Relaxed structures from a DFT study of Co on Al's site at the threading edge (a-type) dislocation in AlN (P63mc)

They can include metastable forms and reference structures, such as a clean host or a free molecule. Learned potentials proposed many of the starting structures, and made any amorphous part.

The defect in the dipole's cell (Al339CoN340, charge -2, net moment 2 μB), relaxed in r2SCAN:
680
Lattice="26.4386 0 -0.0002 1.6211 26.9622 -0.0001 0 0 9.9566" pbc="T T T"
Co 19.945 21.768 0.117
N 8.991 9.062 1.826
N 22.218 16.217 1.83
N 20.974 19.147 1.843
N 23.553 19.057 1.84
N 18.905 0.201 1.903
N 22.182 0.172 1.901
N 25.474 0.258 1.898
N 2.357 0.42 1.897
N 15.587 0.366 1.904
N 5.679 0.591 1.9
N 12.264 0.567 1.902
N 8.972 0.665 1.902
N 20.558 2.829 1.899
N 23.797 2.839 1.898
N 0.628 2.934 1.899
N 17.31 2.91 1.902
N 3.942 3.099 1.9
N 14.01 3.082 1.904
N 7.303 3.304 1.904
N 10.655 3.3 1.906
N 19 5.526 1.897
N 22.181 5.484 1.895
N 25.37 5.523 1.896
N 2.156 5.643 1.901
N 15.794 5.648 1.903
N 5.449 5.857 1.909
N 12.512 5.865 1.912
N 8.978 6.252 1.936
N 20.659 8.193 1.887
N 23.724 8.184 1.886
N 17.618 8.296 1.888
N 26.78 8.272 1.886
N 3.341 8.457 1.884
N 14.633 8.481 1.886
N 6.219 8.744 1.861
N 11.764 8.758 1.862
N 22.199 10.882 1.875
N 25.186 10.933 1.876
N 19.219 10.966 1.878
N 1.695 11.115 1.88
N 16.284 11.161 1.882
N 4.599 11.365 1.876
N 13.381 11.389 1.876
N 7.493 11.618 1.863
N 10.486 11.625 1.863
N 20.731 13.617 1.863
N 23.683 13.584 1.86
N 17.825 13.844 1.875
N 26.602 13.771 1.871
N 3.069 14.018 1.877
N 14.91 14.056 1.877
N 5.995 14.233 1.874
N 11.983 14.249 1.874
N 8.989 14.311 1.873
N 25.091 16.403 1.852
N 19.36 16.51 1.866
N 1.539 16.676 1.872
N 16.444 16.731 1.873
N 4.479 16.875 1.877
N 13.496 16.902 1.877
N 7.476 16.981 1.879
N 10.497 16.989 1.879
N 26.352 19.324 1.857
N 18.083 19.384 1.87
N 2.868 19.507 1.875
N 15.094 19.549 1.874
N 5.905 19.627 1.881
N 12.05 19.65 1.882
N 8.978 19.676 1.883
N 24.008 21.823 1.901
N 27.357 22.038 1.891
N 16.957 22.115 1.894
N 4.167 22.206 1.889
N 7.37 22.307 1.89
N 10.551 22.328 1.89
N 13.732 22.265 1.891
N 22.172 24.46 1.905
N 25.505 24.535 1.898
N 18.798 24.6 1.905
N 2.402 24.714 1.894
N 15.465 24.821 1.896
N 5.698 24.875 1.894
N 12.198 24.949 1.896
N 8.957 24.966 1.895
N 20.444 21.825 2.176
Al 22.229 17.963 2.431
Al 25.01 18.195 2.442
Al 22.191 20.671 2.41
Al 18.615 21.148 2.417
Al 25.745 21.054 2.437
Al 18.921 2 2.478
Al 22.175 1.968 2.478
Al 25.444 2.05 2.477
Al 2.313 2.208 2.478
Al 15.634 2.16 2.479
Al 5.651 2.391 2.478
Al 12.306 2.368 2.48
Al 8.98 2.476 2.479
Al 20.58 4.622 2.481
Al 23.78 4.631 2.481
Al 0.566 4.723 2.482
Al 17.374 4.704 2.482
Al 3.839 4.884 2.484
Al 14.118 4.871 2.485
Al 7.2 5.093 2.504
Al 10.768 5.089 2.505
Al 19.105 7.321 2.484
Al 22.188 7.278 2.482
Al 25.279 7.317 2.483
Al 1.909 7.433 2.486
Al 16.055 7.441 2.487
Al 4.909 7.622 2.489
Al 13.071 7.632 2.49
Al 7.739 7.926 2.494
Al 10.25 7.936 2.498
Al 20.686 9.986 2.48
Al 23.705 9.975 2.48
Al 17.695 10.095 2.482
Al 26.71 10.067 2.482
Al 3.228 10.256 2.482
Al 14.755 10.284 2.482
Al 6.129 10.52 2.479
Al 11.856 10.535 2.479
Al 8.992 10.761 2.478
Al 22.198 12.666 2.473
Al 25.186 12.718 2.474
Al 19.223 12.758 2.476
Al 1.683 12.913 2.477
Al 16.307 12.967 2.477
Al 4.593 13.156 2.479
Al 13.393 13.182 2.478
Al 7.51 13.371 2.482
Al 10.474 13.378 2.482
Al 20.721 15.395 2.466
Al 23.692 15.353 2.462
Al 26.6 15.565 2.469
Al 17.843 15.652 2.47
Al 3.061 15.816 2.475
Al 14.927 15.858 2.475
Al 6.001 16.01 2.48
Al 11.98 16.027 2.479
Al 8.99 16.084 2.481
Al 19.475 18.323 2.453
Al 1.435 18.477 2.468
Al 16.551 18.538 2.466
Al 4.413 18.663 2.475
Al 13.554 18.693 2.473
Al 7.453 18.764 2.477
Al 10.511 18.774 2.477
Al 2.587 21.28 2.462
Al 15.314 21.332 2.459
Al 5.793 21.41 2.471
Al 12.131 21.436 2.472
Al 8.967 21.462 2.474
Al 20.472 23.649 2.457
Al 23.842 23.606 2.456
Al 27.208 23.816 2.463
Al 17.094 23.895 2.463
Al 4.081 23.989 2.469
Al 7.345 24.095 2.473
Al 10.576 24.118 2.473
Al 13.811 24.053 2.471
Al 22.158 26.265 2.471
Al 25.457 26.329 2.472
Al 18.842 26.399 2.468
Al 2.345 26.5 2.473
Al 15.517 26.611 2.475
Al 5.668 26.667 2.474
Al 12.225 26.747 2.475
Al 8.959 26.764 2.475
N 7.707 7.84 4.348
N 10.28 7.845 4.349
N 8.993 10.731 4.335
N 20.699 15.35 4.343
N 23.708 15.31 4.338
N 22.205 17.873 4.296
N 25.042 18.14 4.316
N 19.472 18.31 4.35
N 18.919 2.037 4.391
N 22.178 1.996 4.389
N 25.449 2.078 4.387
N 2.317 2.24 4.388
N 15.623 2.204 4.391
N 5.655 2.421 4.393
N 12.295 2.402 4.395
N 8.977 2.503 4.395
N 20.583 4.639 4.385
N 23.782 4.648 4.384
N 0.564 4.742 4.385
N 17.376 4.724 4.388
N 3.836 4.907 4.39
N 14.118 4.897 4.393
N 7.216 5.127 4.398
N 10.745 5.126 4.4
N 19.11 7.319 4.376
N 22.189 7.279 4.376
N 25.276 7.316 4.375
N 1.897 7.426 4.374
N 16.068 7.431 4.376
N 4.879 7.598 4.368
N 13.101 7.606 4.37
N 20.683 9.972 4.369
N 23.708 9.962 4.368
N 26.719 10.05 4.369
N 17.688 10.075 4.37
N 3.235 10.234 4.37
N 14.75 10.262 4.371
N 6.134 10.491 4.36
N 11.852 10.505 4.361
N 22.197 12.642 4.358
N 19.206 12.729 4.361
N 25.201 12.691 4.359
N 1.702 12.887 4.366
N 16.292 12.942 4.368
N 4.61 13.132 4.366
N 13.378 13.157 4.367
N 7.518 13.349 4.358
N 10.466 13.356 4.358
N 26.621 15.532 4.354
N 17.832 15.628 4.36
N 3.078 15.792 4.365
N 14.912 15.832 4.366
N 6.012 15.993 4.366
N 11.969 16.009 4.366
N 8.989 16.07 4.365
N 1.446 18.453 4.361
N 16.536 18.512 4.359
N 4.419 18.652 4.37
N 13.543 18.68 4.369
N 7.453 18.759 4.372
N 10.506 18.767 4.372
N 22.487 20.59 4.394
N 25.778 21.058 4.376
N 18.453 21.162 4.353
N 2.593 21.288 4.378
N 15.277 21.337 4.37
N 5.794 21.419 4.379
N 12.119 21.442 4.378
N 8.964 21.47 4.379
N 23.838 23.635 4.389
N 20.404 23.794 4.392
N 27.215 23.847 4.381
N 17.065 23.946 4.382
N 4.087 24.015 4.382
N 7.347 24.116 4.383
N 10.572 24.137 4.383
N 13.797 24.077 4.383
N 22.155 26.307 4.395
N 25.461 26.36 4.389
N 2.352 26.534 4.386
N 18.82 26.478 4.385
N 5.674 26.698 4.387
N 15.501 26.654 4.389
N 8.96 26.789 4.388
N 12.218 26.774 4.389
Al 5.436 5.864 4.944
Al 12.53 5.87 4.945
Al 8.987 6.304 4.866
Al 8.992 9.003 4.948
Al 23.517 18.98 4.899
Al 23.964 21.795 4.928
Al 18.898 0.221 4.967
Al 22.171 0.181 4.965
Al 25.466 0.274 4.963
Al 2.354 0.444 4.964
Al 15.584 0.399 4.967
Al 5.68 0.612 4.963
Al 12.267 0.587 4.964
Al 8.975 0.681 4.963
Al 20.557 2.84 4.966
Al 17.312 2.926 4.966
Al 23.793 2.851 4.966
Al 0.623 2.953 4.964
Al 3.939 3.122 4.963
Al 14.013 3.104 4.964
Al 7.304 3.328 4.957
Al 10.658 3.322 4.957
Al 19.006 5.532 4.966
Al 22.18 5.491 4.966
Al 25.364 5.532 4.965
Al 2.143 5.653 4.961
Al 15.808 5.654 4.962
Al 20.66 8.191 4.968
Al 23.722 8.183 4.968
Al 17.622 8.289 4.969
Al 26.775 8.268 4.969
Al 3.334 8.444 4.969
Al 14.643 8.465 4.97
Al 6.222 8.71 4.961
Al 11.761 8.722 4.962
Al 22.197 10.876 4.968
Al 25.191 10.924 4.968
Al 19.213 10.957 4.968
Al 1.702 11.1 4.968
Al 16.278 11.147 4.967
Al 4.609 11.345 4.967
Al 13.373 11.369 4.968
Al 7.505 11.591 4.966
Al 10.478 11.598 4.967
Al 20.721 13.606 4.964
Al 23.687 13.572 4.963
Al 17.819 13.836 4.962
Al 26.611 13.757 4.963
Al 3.081 14.001 4.966
Al 14.903 14.041 4.966
Al 6.007 14.216 4.968
Al 11.975 14.232 4.969
Al 8.991 14.298 4.968
Al 22.213 16.196 4.951
Al 25.087 16.389 4.951
Al 19.369 16.515 4.954
Al 1.537 16.661 4.961
Al 16.447 16.722 4.962
Al 4.482 16.863 4.968
Al 13.496 16.891 4.968
Al 7.478 16.973 4.969
Al 10.497 16.982 4.969
Al 21.04 19.121 4.991
Al 26.308 19.299 4.957
Al 18.105 19.384 4.952
Al 2.847 19.499 4.966
Al 15.109 19.544 4.966
Al 5.898 19.626 4.969
Al 12.057 19.648 4.968
Al 8.978 19.677 4.969
Al 27.334 22.048 4.95
Al 16.92 22.141 4.954
Al 20.011 22.061 4.979
Al 4.156 22.219 4.962
Al 7.367 22.318 4.965
Al 10.554 22.337 4.965
Al 13.736 22.274 4.962
Al 22.134 24.468 4.976
Al 25.48 24.539 4.96
Al 2.39 24.734 4.961
Al 18.768 24.682 4.984
Al 15.467 24.844 4.965
Al 5.695 24.896 4.963
Al 8.959 24.982 4.964
Al 12.203 24.964 4.964
N 6.219 8.743 6.84
N 11.764 8.759 6.84
N 8.991 9.062 6.804
N 7.493 11.618 6.841
N 10.486 11.625 6.841
N 20.73 13.618 6.841
N 23.684 13.582 6.839
N 26.603 13.767 6.849
N 22.218 16.21 6.809
N 25.096 16.394 6.829
N 19.368 16.529 6.841
N 16.443 16.732 6.849
N 23.58 18.986 6.765
N 26.357 19.32 6.84
N 18.07 19.387 6.821
N 24.038 21.792 6.847
N 20.047 21.979 6.788
N 16.886 22.135 6.846
N 18.899 0.201 6.883
N 22.175 0.162 6.878
N 25.471 0.253 6.876
N 2.357 0.419 6.875
N 15.577 0.383 6.881
N 5.679 0.592 6.878
N 12.26 0.572 6.88
N 8.97 0.666 6.88
N 20.558 2.828 6.877
N 23.795 2.835 6.876
N 0.627 2.932 6.877
N 17.31 2.912 6.88
N 3.942 3.099 6.879
N 14.007 3.088 6.882
N 7.303 3.304 6.882
N 10.654 3.302 6.884
N 19.001 5.526 6.876
N 22.181 5.484 6.873
N 25.37 5.522 6.874
N 2.155 5.643 6.879
N 15.794 5.649 6.882
N 5.449 5.857 6.887
N 12.511 5.867 6.89
N 8.978 6.252 6.915
N 20.659 8.193 6.865
N 23.724 8.183 6.864
N 17.618 8.297 6.866
N 26.779 8.272 6.865
N 3.341 8.457 6.862
N 14.633 8.482 6.864
N 22.199 10.882 6.853
N 25.186 10.931 6.854
N 19.219 10.967 6.856
N 1.695 11.114 6.858
N 16.285 11.163 6.86
N 4.599 11.365 6.854
N 13.381 11.39 6.854
N 17.828 13.85 6.853
N 3.069 14.017 6.855
N 14.911 14.057 6.855
N 5.995 14.233 6.853
N 11.983 14.248 6.853
N 8.989 14.311 6.852
N 1.54 16.675 6.85
N 4.48 16.875 6.855
N 13.496 16.902 6.855
N 7.476 16.981 6.857
N 10.496 16.989 6.857
N 21.005 19.202 6.853
N 2.872 19.508 6.853
N 5.906 19.627 6.859
N 12.047 19.65 6.86
N 15.088 19.551 6.855
N 8.977 19.676 6.861
N 27.37 22.04 6.857
N 4.17 22.207 6.865
N 7.369 22.307 6.867
N 10.546 22.329 6.867
N 13.715 22.269 6.863
N 22.152 24.429 6.885
N 25.5 24.521 6.875
N 2.402 24.714 6.871
N 18.744 24.656 6.885
N 15.448 24.832 6.873
N 5.698 24.876 6.872
N 8.955 24.967 6.873
N 12.193 24.952 6.873
Al 23.694 15.349 7.445
Al 20.716 15.395 7.447
Al 26.605 15.558 7.448
Al 17.848 15.662 7.448
Al 22.218 17.94 7.43
Al 25.035 18.171 7.435
Al 19.475 18.357 7.444
Al 1.445 18.474 7.449
Al 16.548 18.536 7.448
Al 22.637 20.51 7.412
Al 25.805 21.058 7.426
Al 18.473 21.163 7.415
Al 2.597 21.281 7.44
Al 15.281 21.337 7.448
Al 5.795 21.41 7.449
Al 23.838 23.588 7.442
Al 27.212 23.816 7.443
Al 17.068 23.906 7.449
Al 4.083 23.99 7.447
Al 13.802 24.056 7.45
Al 25.453 26.322 7.45
Al 18.922 2 7.459
Al 22.173 1.961 7.457
Al 25.443 2.047 7.456
Al 2.312 2.208 7.456
Al 15.629 2.169 7.461
Al 5.65 2.392 7.457
Al 12.304 2.371 7.459
Al 8.979 2.477 7.457
Al 20.58 4.621 7.46
Al 23.78 4.629 7.459
Al 0.565 4.722 7.46
Al 17.374 4.705 7.461
Al 3.838 4.884 7.462
Al 14.117 4.874 7.464
Al 7.199 5.093 7.482
Al 10.766 5.091 7.484
Al 19.105 7.322 7.462
Al 22.188 7.278 7.461
Al 25.278 7.316 7.462
Al 1.909 7.433 7.465
Al 16.055 7.442 7.465
Al 4.909 7.622 7.467
Al 13.07 7.633 7.468
Al 7.739 7.926 7.473
Al 10.25 7.937 7.476
Al 20.686 9.986 7.459
Al 23.704 9.975 7.458
Al 17.696 10.095 7.46
Al 26.711 10.066 7.46
Al 3.228 10.255 7.46
Al 14.756 10.286 7.46
Al 6.129 10.52 7.457
Al 11.857 10.536 7.457
Al 8.992 10.761 7.456
Al 22.197 12.666 7.452
Al 25.186 12.716 7.454
Al 19.222 12.759 7.455
Al 1.684 12.911 7.455
Al 16.309 12.97 7.455
Al 4.593 13.156 7.457
Al 13.394 13.182 7.457
Al 7.51 13.371 7.46
Al 10.475 13.378 7.46
Al 3.063 15.815 7.454
Al 14.928 15.857 7.454
Al 6.002 16.01 7.458
Al 11.98 16.027 7.458
Al 8.99 16.083 7.459
Al 4.416 18.663 7.454
Al 13.55 18.692 7.454
Al 7.453 18.764 7.456
Al 10.51 18.773 7.456
Al 12.122 21.437 7.45
Al 8.965 21.462 7.452
Al 20.391 23.643 7.495
Al 7.345 24.096 7.451
Al 10.574 24.119 7.452
Al 22.148 26.247 7.46
Al 18.825 26.421 7.472
Al 2.345 26.499 7.451
Al 15.511 26.619 7.455
Al 5.668 26.667 7.452
Al 12.223 26.749 7.453
Al 8.959 26.764 7.453
N 4.879 7.598 9.346
N 13.101 7.605 9.348
N 7.706 7.84 9.326
N 10.279 7.844 9.327
N 20.683 9.972 9.347
N 23.708 9.963 9.346
N 17.688 10.074 9.349
N 26.717 10.052 9.347
N 3.235 10.234 9.348
N 14.749 10.26 9.349
N 6.134 10.492 9.338
N 11.851 10.504 9.339
N 8.992 10.731 9.314
N 22.196 12.644 9.336
N 19.207 12.728 9.34
N 25.198 12.697 9.338
N 1.701 12.887 9.344
N 16.291 12.938 9.346
N 4.609 13.132 9.345
N 13.376 13.154 9.345
N 7.518 13.349 9.336
N 10.466 13.356 9.336
N 23.696 15.325 9.318
N 20.698 15.352 9.321
N 26.618 15.533 9.333
N 17.827 15.619 9.338
N 3.077 15.791 9.344
N 14.906 15.825 9.344
N 6.011 15.993 9.344
N 11.966 16.008 9.344
N 8.988 16.069 9.344
N 22.166 17.918 9.285
N 25.029 18.143 9.306
N 19.435 18.284 9.318
N 1.445 18.452 9.338
N 16.512 18.492 9.341
N 4.418 18.652 9.348
N 13.534 18.678 9.348
N 22.702 20.578 9.315
N 18.309 21.091 9.291
N 18.919 2.03 9.37
N 22.181 1.996 9.367
N 25.45 2.079 9.365
N 2.318 2.241 9.366
N 15.624 2.198 9.373
N 5.656 2.422 9.371
N 12.295 2.401 9.374
N 8.977 2.503 9.373
N 20.582 4.638 9.364
N 23.783 4.648 9.362
N 0.565 4.743 9.363
N 17.376 4.721 9.367
N 3.836 4.908 9.368
N 14.118 4.895 9.372
N 7.216 5.128 9.376
N 10.745 5.125 9.379
N 19.11 7.318 9.355
N 22.189 7.278 9.354
N 25.276 7.317 9.353
N 1.897 7.426 9.352
N 16.069 7.43 9.354
N 7.452 18.759 9.35
N 10.503 18.767 9.35
N 25.827 21.072 9.356
N 2.604 21.29 9.357
N 15.25 21.34 9.359
N 5.796 21.419 9.357
N 12.111 21.443 9.357
N 8.962 21.47 9.357
N 23.86 23.632 9.363
N 20.433 23.793 9.373
N 17.058 23.935 9.365
N 27.224 23.85 9.359
N 4.089 24.016 9.36
N 7.347 24.117 9.361
N 10.57 24.138 9.362
N 13.793 24.078 9.362
N 22.167 26.308 9.373
N 25.466 26.362 9.365
N 2.355 26.536 9.364
N 18.818 26.459 9.383
N 5.674 26.699 9.365
N 15.5 26.652 9.37
N 8.959 26.79 9.366
N 12.217 26.775 9.367
Al 8.987 6.304 9.844
Al 18.901 0.204 9.94
Al 22.173 0.18 9.941
Al 25.468 0.275 9.94
Al 2.355 0.446 9.942
Al 15.59 0.385 9.946
Al 5.68 0.613 9.941
Al 12.268 0.584 9.942
Al 8.975 0.681 9.941
Al 20.557 2.836 9.944
Al 17.313 2.921 9.944
Al 23.794 2.852 9.943
Al 0.624 2.954 9.942
Al 3.94 3.122 9.941
Al 14.015 3.1 9.943
Al 7.304 3.328 9.935
Al 10.658 3.321 9.936
Al 19.006 5.53 9.944
Al 22.18 5.49 9.944
Al 25.364 5.533 9.943
Al 2.143 5.654 9.939
Al 15.808 5.652 9.94
Al 5.436 5.865 9.923
Al 12.53 5.869 9.924
Al 20.66 8.191 9.947
Al 23.722 8.183 9.946
Al 17.622 8.288 9.947
Al 26.775 8.269 9.947
Al 3.334 8.444 9.948
Al 14.643 8.464 9.948
Al 6.222 8.71 9.939
Al 11.761 8.721 9.94
Al 8.992 9.003 9.926
Al 22.197 10.878 9.946
Al 25.189 10.927 9.946
Al 19.213 10.957 9.946
Al 1.702 11.101 9.947
Al 16.278 11.145 9.946
Al 4.609 11.345 9.946
Al 13.372 11.367 9.946
Al 7.505 11.591 9.945
Al 10.477 11.598 9.945
Al 20.722 13.609 9.942
Al 23.682 13.582 9.941
Al 17.818 13.832 9.94
Al 26.61 13.758 9.942
Al 3.08 14.001 9.944
Al 14.901 14.037 9.944
Al 6.007 14.215 9.947
Al 11.974 14.231 9.947
Al 8.99 14.297 9.946
Al 22.199 16.23 9.929
Al 25.084 16.392 9.933
Al 19.364 16.515 9.929
Al 1.536 16.661 9.94
Al 16.442 16.712 9.94
Al 4.481 16.863 9.947
Al 13.494 16.89 9.945
Al 7.478 16.973 9.948
Al 10.496 16.982 9.947
Al 23.503 18.981 9.945
Al 20.967 19.259 9.914
Al 26.307 19.304 9.935
Al 18.083 19.364 9.938
Al 2.847 19.5 9.945
Al 15.102 19.543 9.94
Al 5.897 19.626 9.947
Al 12.053 19.648 9.946
Al 8.977 19.677 9.947
Al 16.919 22.129 9.945
Al 27.353 22.053 9.942
Al 4.161 22.22 9.943
Al 7.367 22.319 9.944
Al 10.551 22.338 9.945
Al 13.726 22.276 9.945
Al 22.12 24.442 9.933
Al 25.485 24.541 9.936
Al 18.818 24.606 9.94
Al 2.393 24.737 9.94
Al 15.473 24.838 9.941
Al 5.696 24.897 9.942
Al 8.959 24.983 9.943
Al 12.203 24.965 9.942
Al 24.01 21.798 9.952
